formula; space group; case; theory; result
(010)-oriented orthorhombic Al2Co3Ti surface; Cmmm; d_slab = 18.3 Å; BEEF-vdW; "density of states within about 0.2 eV of the Fermi level 0.579 states/eV per atom; spin polarisation near the Fermi level 28.02 %; largest spin moment on one atom 0.493 μB"
(11-20)-oriented trigonal Co3Ni2Rh surface; P3m1; d_slab = 3.8 Å; vdW-DF-C09; calculated band gap 0.00 eV
cubic perovskite rubidium nickel fluoride; -; point defect Li_Ni, 1/6 substitution; HSE06; "calculated gap between filled and empty levels 0.486 eV; net spin moment of the cell 1 μB; largest spin moment on one atom 1.769 μB"
tetragonal CdHgTe4Zn2; P-4m2; -; PET-OMAD-S (machine-learned potential); "elastic constant C44 24.03 GPa; Poisson's ratio (Hill average) 0.326"
MnFeHfSi2; I-4m2; neutral Hf-on-Fe antisite, 25-atom cell; HSE06; "density of states within about 0.4 eV of the Fermi level 0.265 states/eV per atom; spin polarisation near the Fermi level -6.78 %; net spin moment of the cell 23.02 μB; largest spin moment on one atom 3.367 μB"
triclinic CdTe4Zn3; P1; -; MN12-SX; "calculated widest gap near the Fermi level 1.884 eV; calculated gap between filled and empty levels 1.884 eV"
Ag2TcBr6; -; Zn substituting for Ag in a sheet, 1 in 8; r2SCAN+D3(BJ); substitution energy -1.56 eV
monoclinic CoFe3; C2/m; point defect Cu_Fe (site 2 of 3), 1/24 substitution; PBEsol; "lattice constant a 5.618 Å; lattice constant b 11.19 Å; lattice constant c 2.800 Å; mean distance from the doped site to its 8 nearest neighbours 2.454 Å; change in volume per atom 0.017 %"